Simulation summary

With r²SCAN, we obtain for a Ga vacancy near the interface of pseudomorphic Al0.5Ga0.5N on GaN(0001) (6.0 Å into the Al0.5Ga0.5N from interface 2, the N face, (000-1), of GaN against Al0.5Ga0.5N, at a site bonded to 4 N) (remark: one site in one model; a metastable level in HSE06; the defect moves or rebonds away from this site; the same calculation in HSE06 missed its lab check) a transition level above valence band of GaN (+3/+2) of 0.20 eV.
With r2SCAN+rVV10, we obtain for Ir adatom on suspended single-layer 1H-MoS$_2$ with a single Nb_Mo substitution (adsorption site, 81-atom periodic sheet) a highest filled level relative to the vacuum (on the atom's side) of -5.63 eV and a lowest empty level relative to the vacuum (on the atom's side) of -4.93 eV.
With r2SCAN+rVV10, we obtain for the reaction [C4H9O3P]H* + HfCl4 → [C4H9O3P]HfCl3* + HCl at a full inhibitor layer of butylphosphonic acid (bound by BuPO3H2 + OH* → PC4H10O3* + H2O; 3.4 per nm²), less one molecule per cell, on amorphous MoO$_3$, OH coverage 4.1 nm⁻² (native MoOx model) (1.46 nm² of surface per supercell) (remark: not checked against measurements; a structure isn't fully relaxed; one patch of a glass that a learned potential made; the reference layer relaxed to a lower form) a reaction energy (from the separated reactants to the separated products) of -1.14 eV.
With HSE06-D3(BJ)//r2SCAN+rVV10, we obtain for tetrakis(dimethylamido)hafnium adsorbed on a full inhibitor layer of chlorotrimethylsilane (bound by SiMe3Cl + H* → SiC3H9* + HCl; 2.5 per nm²) on a-HfO$_2$ with an OH site density of 6.7 sites/nm² (1.19 nm² of surface per supercell) (remark: not checked against measurements; one patch of a glass that a learned potential made) a molecular adsorption energy (negative if bound) of -1.03 eV.
With HSE06 ΔSCF on r2SCAN+rVV10 geometries, we obtain for a surface Ge atom (bonded to H, Si and Ge, and to Si of the adsorbate; 0.1 Å above the adsorbate-free surface's top heavy atom) beside reacted SiCl2 (inserted into a surface Ge-Si bond) on (100)-oriented Si$_{0.5}$Ge$_{0.5}$ in the 2×1 dimer reconstruction with one chemisorbed H at every dimer atom (adsorbed at a surface density of 0.82 × 10¹⁴ per cm²) (remark: its lab check passed, but had no case like this; one random arrangement of the alloy; a 3p hole stands in for the 3d one; other products may be lower) a core-level Ge 3d5/2 binding energy (from the vacuum level of the adsorbate-free surface, calibrated to one measured line) of 33.98 eV and a core-level Ge 3d5/2 binding-energy shift (relative to the substrate's own line) of 0.30 eV.
With rev-vdW-DF2, we obtain for the formation of 2 H* from surface-bound H$_2$ on the (111) facet of Rh with an adlayer of 2.5 acetylacetonate ligands per nm² (1.57 nm² cell, acac: acetylacetonate) (remark: not checked against measurements) a reaction energy (each species adsorbed separately) of -0.29 eV.
Calculations on the gas-phase electron-impact dissociative ionization B$_2$Cl$_4$ + e⁻ → Cl⁺ + BCl$_2$BCl + 2e⁻ (parent molecule: diboron tetrachloride) with B2GP-PLYP-D3(BJ)//ωB97X-D3(BJ) (remark: not checked against measurements) yield a thermochemical threshold energy at 0 K of 17.58 eV.
Calculations on SiC (P6$_3$mc, No. 186) (4H polytype, [2$\bar{1}$$\bar{1}$0] uniaxial tension, all other stress components zero) with r²SCAN yield a distance between the Si-C neighbours that the load stretches most (at 27.5% tensile strain) of 2.179 Å, a distance between the Si-C neighbours that the load stretches most (at 30% tensile strain) of 2.207 Å, a distance between the Si-C neighbours that the load stretches most (at 32.5% tensile strain) of 2.233 Å, a distance between the Si-C neighbours that the load stretches most (at 35% tensile strain) of 2.260 Å and a distance between the Si-C neighbours that the load stretches most (at 37.5% tensile strain) of 2.287 Å.
Calculations on a near-interface Ga dangling bond with three N back-bonds at Al$_2$O$_3$/Al$_{0.25}$Ga$_{0.75}$N(0001) (0.9 Å into the Al0.25Ga0.75N from interface 1, the Ga face, (0001), of Al0.25Ga0.75N against Al2O3, total charge 0, reaction: Ga• + H2 → Ga-H + H) with RPBE (remark: one path at one site in one model; not checked against measurements) yield a forward barrier of 0.69 eV, a reverse barrier of 0.03 eV and a reaction energy (final less initial state) of 0.66 eV.
With r2SCAN+rVV10, we obtain for the reaction Hf(NEtMe)4 → C12H31HfN4* + H* (by C-H scission; Hf(NEtMe)4 = tetrakis(ethylmethylamido)hafnium) at a full inhibitor layer of aniline (bound by aniline → C6H6N* + ½ H2; 1.9 per nm²) on clean ruthenium (0001) surface (1.57 nm² of surface per supercell) a reacting C-H distance at the transition state of 1.70 Å, a reacting H-Ru distance at the transition state of 1.68 Å and a reacting C-Ru distance at the transition state of 2.51 Å.
With LAK on r2SCAN geometries, we obtain for an O atom (bonded to 2 Ga and 1 Zn; 2.20 Å from the defect) at interstitial H (charge -1; as a hydroxyl; nearest metals Zn at 2.4 Å, Zn at 2.5 Å, In at 2.7 Å, In at 2.8 Å and Ga at 3.2 Å) in InGaZnO$_4$ quenched into the amorphous state at 270 K ps⁻¹ (remark: such values missed their lab check; a learned potential made the glass; metals trap two of the electrons, and in HSE06 such forms are almost never as stable as charge +1) a quadrupole coupling C_Q of ¹⁷O of -4.46 MHz.
With RPBE, we obtain for LuRh$_3$B$_2$ (P6/mmm, No. 191) (remark: not checked against measurements) an electron-phonon coupling constant λ of 0.825, a transport electron-phonon coupling constant λ_tr (along a) of 0.697, a transport electron-phonon coupling constant λ_tr (along c) of 0.997 and a logarithmic average phonon energy ω_log of 11.1 meV.
With rev-vdW-DF2, we obtain for HCOOH* → CHOH* + O* on Mo(321) (remark: not checked against measurements) a reaction energy (each species adsorbed separately) of -1.11 eV.
Calculations on Ca-doped, O-deficient tetragonal HfO$_2$ (P42/nmc) with Ca on 3.12% of cation sites and compensating vacancies on 1.56% of O sites (epitaxial constraint: polar phase (001), biaxial strain -3%, orientation of lowest energy for this phase, 1 SQS, Hf$_{31}$CaO$_{63}$) with r2SCAN+rVV10 yield a density of 10.580 g/cm³ and an effective polar phonon frequency of 173 cm-1.
Calculations on an O atom (bonded to 4 In; 3.36 Å from the defect) at interstitial H (charge -1; as a hydroxyl; nearest metals Zn at 2.4 Å, Ga at 2.9 Å, In at 2.9 Å, In at 2.9 Å and In at 3.0 Å) in amorphous In-Ga-Zn oxide (In:Ga:Zn = 2:1:1) with LAK on r2SCAN geometries (remark: such values missed their lab check; a learned potential made the glass; it may ionize in a larger cell; metals trap two of the electrons, and in HSE06 such forms are almost never as stable as charge +1) yield a quadrupole coupling C_Q of ¹⁷O of 1.80 MHz.
Calculations on Va$_{\mathrm{Al}}$ in α-Al$_2$O$_3$ (charge -2, spin 1/2, about C1 symmetry, nucleus: Al with 6 O at 1.86 to 1.94 Å, 1.89 Å from the atom with the most spin) with r2SCAN on HSE06 geometries (remark: the isotropic part lacks core polarization) yield an isotropic ²⁷Al hyperfine coupling a of -18.8 MHz and an axial ²⁷Al hyperfine coupling b (A∥ = a + 2b) of 0.87 MHz.
With r2SCAN-D4/SMD//B3LYP-D4 with 12 explicit outer waters, we obtain for the reaction [Mn(HO$_2$)$_2$(H$_2$O)$_4$]⁺ + HO$_2$⁻ ⇌ [Mn(HO$_2$)$_2$(H$_2$O$_2$)(OH)(H$_2$O)$_2$] + H$_2$O in water (ligand, in any protonation state: peroxide) (remark: the same calculation in ωB97M-V/SMD missed its lab check; the method's mean absolute error on like measurements is 1.9 log units) a log10 of the binding constant at 25 °C of 4.8.
With PBEsol (partly with r2SCAN force constants) + T-matrix and Boltzmann transport, we obtain for Fe on In's site in zinc-blende InP (F-43m) (neutral, 5 unpaired electrons) (remark: the same calculation in r2SCAN missed its lab check; leaves out scattering by the defect's spin or reorientation) a threshold defect concentration (lowering the lattice thermal conductivity at 300 K by 10%) of 9.4e+18 cm⁻³ and a threshold defect concentration (lowering the lattice thermal conductivity at 300 K by 50%) of 1.4e+20 cm⁻³.
With r²SCAN, we obtain for an O-vacancy defect with H and F added, near the a-Al$_2$O$_3$/a-InGaZn$_4$O$_7$ heterointerface (a-Al$_2$O$_3$ side of interface 1, d = 0.2 Å) (remark: one site in one model; a nearby site is lower; a lower state of another sort isn't counted; not checked against measurements) a binding energy (positive if bound) relative to a free H atom and a free F atom (charge +1 before and after) of 6.45 eV.
Calculations on ScGe (Cmcm, No. 63) (DFT-r2SCAN optimised structure, c$_0$ < a$_0$ < b$_0$) with r2SCAN with spin–orbit coupling yield a ballistic conductance per area (across the (111) plane) of 0.562 ×10¹⁵ S/m².
With rev-vdW-DF2, we obtain for an adlayer of dmap on Al-terminated θ-CuAl2(001) (1.46 nm² cell, dmap: 1-dimethylamino-2-propoxide) a work function (2.7 per nm²) of 2.00 eV, a mean Bader charge per adsorbate (2.7 per nm²) of -1.04 e, a work function (3.4 per nm²) of 2.32 eV, a mean Bader charge per adsorbate (3.4 per nm²) of -0.99 e, a work function (4.1 per nm²) of 2.31 eV and a mean Bader charge per adsorbate (4.1 per nm²) of -0.97 e.
With r²SCAN, we obtain for tetragonal P42/nmc ZrO$_2$ co-doped with Sc on 12.5% of cation sites and F on 6.25% of anion sites (fully relaxed, single Zr$_{28}$Sc$_4$O$_{60}$F$_4$ SQS) (remark: the same calculation in r2SCAN+rVV10 missed its lab check; the tetragonal cell is distorted, and is tetragonal only on average) a mean static permittivity (at fixed strain) of 36.7, a lowest principal static permittivity (at fixed strain) of 19.3, a middle principal static permittivity (at fixed strain) of 38.4 and a highest principal static permittivity (at fixed strain) of 52.5.
Calculations on an unsupported (001) nanosheet comprising 7 cationic layers of t-Hf$_{0.5}$Zr$_{0.5}$O$_2$ (P42/nmc) (orientation given in the axes of a 3.6 × 3.6 × 5.2 Å cell, Hf planes alternating with Zr planes, both faces clean) with HSE06 on r2SCAN+rVV10 geometries (remark: not checked against measurements; the k-mesh can miss a band edge) yield an electron affinity (from the bulk band edge, mean of both faces) of 3.03 eV.
Calculations on the gas-phase reaction PH2(iPr) → PH3 + propene with CCSD(T)//PBE0-D3(BJ) (remark: not checked against measurements) yield an activation enthalpy at 298 K (one step) of 280.1 kJ/mol.
With RPBE on r2SCAN geometries, we obtain for one impact of a neutral 25 eV Ar atom on clean Si(100)-p(2×2) (buckled dimers) + 13.5 F/nm² (incident along the normal, on a line that passes 1.99 Å from F 0.9 Å above the top and 1.23 Å from F 0.2 Å below the top, slab at 0 K, at the moment of the greatest force on the projectile) (remark: not checked against measurements; one trajectory, not a mean) a potential energy (relative to the slab at rest and the projectile far away) of 6.54 eV.
Calculations on the isolated neutral Mg–Bi diatomic system (lowest state found, head-on (180° c.m. scattering), c.m. energies) with scalar-relativistic CCSD(T) (remark: not checked against measurements) yield a distance of closest approach (at 300 eV) of 0.819 Å, a distance of closest approach (at 1000 eV) of 0.571 Å and a distance of closest approach (at 3000 eV) of 0.3942 Å.
Calculations on the gas-phase electron-impact dissociative ionization CClBr + e⁻ → Br⁺ + CCl + 2e⁻ with r2SCAN-D4//ωB97X-D3(BJ) yield a thermochemical threshold energy at 0 K of 14.52 eV.
Calculations on dichlorobis(cyclopentadienyl)hafnium adsorbed on a full inhibitor layer of aniline (bound by aniline → C6H6N* + ½ H2; 2.0 per nm²) on clean tungsten (110) surface (1.48 nm² of surface per supercell) with transition-state theory on r2SCAN+rVV10 (remark: not checked against measurements; with estimated vibrations) yield a Arrhenius activation energy of molecular desorption (250 °C) of 1.08 eV, a log10 of the prefactor of molecular desorption in s⁻¹ (250 °C) of 18.8, a log10 of the rate constant of molecular desorption in s⁻¹ (150 °C) of 5.9, a log10 of the rate constant of molecular desorption in s⁻¹ (250 °C) of 8.4 and a log10 of the rate constant of molecular desorption in s⁻¹ (350 °C) of 10.0.
With r2SCAN ΔSCF on r2SCAN+rVV10 geometries, we obtain for an O atom (bonded to C and Si, and to Ru of the surface) of intact adsorbed Si(OEt)4 on bare RuAl(110) (coverage 1.00 per nm²) (remark: its lab check passed, but had no case like this; at best metastable, as a reacted form is lower) a core-level O 1s binding energy (from the Fermi level, calibrated to one measured line) of 531.93 eV.
Calculations on the reaction AsH3(g) → AsH2* + H* (dissociative adsorption) at the two atoms of one dimer (bare Si and bare Si) on bare Si$_{0.75}$Ge$_{0.25}$(001)-2×1 surface (slab model with a 2.41 nm² lateral cell) with r2SCAN+rVV10 (remark: not checked against measurements; one random arrangement of the alloy) yield an adsorption energy before reaction (negative if bound) of -0.99 eV and a reaction energy (from the separated reactants to the product) of -2.47 eV.
With HSE06, we obtain for As$_{\mathrm{Zr}}$ in monoclinic ZrO$_2$ (P2$_1$/c, No. 14) (charge -2, spin 1/2, about C1 symmetry, nucleus: O with 1 As at 1.85 Å and 2 Zr at 2.04 to 2.19 Å, 1.85 Å from the atom with the most spin) (remark: this charge is never the stable one) a principal ¹⁷O hyperfine value (smallest in size) of 0.53 MHz, a principal ¹⁷O hyperfine value (middle in size) of 0.70 MHz, a principal ¹⁷O hyperfine value (largest in size) of -24.4 MHz and a core-polarization part of the isotropic ¹⁷O hyperfine coupling of 6.12 MHz.
With rev-vdW-DF2, we obtain for the reaction of adsorbed Zn(C$_2$H$_5$)$_2$ with adsorbed IrCl(CO)$_3$ to form adsorbed Zn(C$_2$H$_5$)$_2$Cl and Ir(CO)$_3$ on Ir(111) (remark: this method missed its lab check; a reactant or product has no intact minimum; further bonds break past the saddle; the top lies below the separated reactants or products) an activation barrier from the separately adsorbed reactants of -0.01 eV.